Computed values

Compound, Symmetry, System, Functional, Remark, Result
face-centered cubic Li, -, +2.4% (110) biaxial strain, LDA, doubtful, E_strain 1.131 meV atom⁻¹
Pd, Fm-3m, +2.4% uniaxial strain along [001], GFN1-xTB (tight binding), -, "E_strain -0.242 meV atom⁻¹; uniaxial stress (+ tensile, − compressive) 0.302 GPa"
rhombohedral Al4C3, R-3m, "-2.4% (0001) biaxial strain, out-of-plane dimension fixed", PET-OMat-S (machine-learned potential), -, E_strain 19.25 meV atom⁻¹; average of the two in-plane principal stresses (tension taken as positive) -11.65 GPa
trigonal In2GaN3, P-3m1, +1% (0001) biaxial strain, MACE-MPA-0 (machine-learned potential), -, E_strain 2.754 meV atom⁻¹; average of the two in-plane principal stresses (tension taken as positive) 3.644 GPa
cubic antiperovskite Ca3NSb, -, "-3% (111) biaxial strain, out-of-plane dimension fixed", PBEsol, -, E_strain 22.01 meV atom⁻¹; average of the two in-plane principal stresses (tension taken as positive) -5.517 GPa
tetragonal AlB2N3, I-4m2, -1% (100) biaxial strain, LDA, -, E_strain 3.930 meV atom⁻¹; average of the two in-plane principal stresses (tension taken as positive) -8.414 GPa
hexagonal ZrTe, P-6m2, +1.2% uniaxial strain parallel to [0001], PET-OMAD-S (machine-learned potential), -, "E_strain 1.520 meV atom⁻¹; uniaxial stress (+ tensile, − compressive) 1.717 GPa"
rhombohedral MgCN2, R-3m, +2.4% (0001) biaxial strain, PBE, -, E_strain 6.402 meV atom⁻¹; average of the two in-plane principal stresses (tension taken as positive) 3.649 GPa
hcp Cd, P63/mmc, -0.8% uniaxial strain parallel to [0001], PBEsol, "doubtful: the k-mesh, or the interpolation on it, may be too coarse", "E_strain 0.439 meV atom⁻¹; uniaxial stress (+ tensile, − compressive) -0.495 GPa"
cubic YNiSb, F-43m, +2.4% (001) biaxial strain, PBE, -, E_strain 14.99 meV atom⁻¹; average of the two in-plane principal stresses (tension taken as positive) 4.403 GPa
rutile GeO2, P42/mnm, +4.5% biaxial strain in the (100) plane, rigid-ion Morse (force field), -, E_strain 57.65 meV atom⁻¹; average of the two in-plane principal stresses (tension taken as positive) 20.59 GPa
trigonal YScGaN3, P3m1, "-2.25% (0001) biaxial strain, out-of-plane dimension fixed", PET-MAD-S 1.6 (machine-learned potential), -, E_strain 18.88 meV atom⁻¹; average of the two in-plane principal stresses (tension taken as positive) -12.10 GPa